Calculated properties

Crystal & Symmetry & Case & Theory & Remark & Result \\
\hline
orthorhombic Ag2SrSiSe4 & I222, orthorhombic & electron transport & r²SCAN with spin–orbit coupling & The undoped crystal's own electrons and holes change the coefficient by 10 μV/K or more up to 10¹⁸ per cm³ at 900 K, and the second set's often at heavier doping and lower temperature too. Those values hang on the gap, and on giving electrons and holes the same relaxation time. r2SCAN usually makes a gap too narrow. HSE06 gives these bands a gap of 0.97 eV & (PF/τ)_max (300 K, abs(S) ≥ 100 μV/K) 2.1 ×10¹⁰ W/(m K² s); (PF/τ)_max (600 K, abs(S) ≥ 100 μV/K) 6.0 ×10¹⁰ W/(m K² s); (PF/τ)_max (900 K, abs(S) ≥ 100 μV/K) 19 ×10¹⁰ W/(m K² s) \\
NbGa3 & I4/mmm & holes & HSE06 with spin–orbit coupling & - & maximum PF/τ at 300 K 3.4 ×10¹⁰ W/(m K² s); maximum PF/τ at 600 K 6.5 ×10¹⁰ W/(m K² s); maximum PF/τ at 900 K 9.1 ×10¹⁰ W/(m K² s) \\
cubic WMgSr2O6 & Fm-3m, cubic & electron transport & r²SCAN with spin–orbit coupling & - & maximum PF/τ at 300 K 34 ×10¹⁰ W/(m K² s); maximum PF/τ at 600 K 57 ×10¹⁰ W/(m K² s); maximum PF/τ at 900 K 66 ×10¹⁰ W/(m K² s) \\
ScGa3N4 & Cm & electrons & HSE06 with spin–orbit coupling & - & maximum PF/τ at 300 K 2.0 ×10¹⁰ W/(m K² s); maximum PF/τ at 600 K 5.4 ×10¹⁰ W/(m K² s); maximum PF/τ at 900 K 9.8 ×10¹⁰ W/(m K² s) \\
Mg(IO3)2 & P21 & electrons & r²SCAN with spin–orbit coupling & - & maximum PF/τ at 300 K 12 ×10¹⁰ W/(m K² s); maximum PF/τ at 600 K 22 ×10¹⁰ W/(m K² s); maximum PF/τ at 900 K 28 ×10¹⁰ W/(m K² s) \\
tetragonal Cu2YLaO2S2 & P4mm, tetragonal & holes & HSE06 with spin–orbit coupling & - & maximum PF/τ at 300 K 12 ×10¹⁰ W/(m K² s); maximum PF/τ at 600 K 26 ×10¹⁰ W/(m K² s); maximum PF/τ at 900 K 40 ×10¹⁰ W/(m K² s) \\
BaInAlF6 & P3m1 & electrons & HSE06 with spin–orbit coupling & - & maximum PF/τ at 300 K 17 ×10¹⁰ W/(m K² s); maximum PF/τ at 600 K 42 ×10¹⁰ W/(m K² s); maximum PF/τ at 900 K 58 ×10¹⁰ W/(m K² s) \\
tetragonal LiSi2B & P42/nmc, tetragonal & electron transport & r²SCAN with spin–orbit coupling & - & maximum PF/τ at 300 K 41 ×10¹⁰ W/(m K² s); maximum PF/τ at 600 K 86 ×10¹⁰ W/(m K² s); maximum PF/τ at 900 K 110 ×10¹⁰ W/(m K² s) \\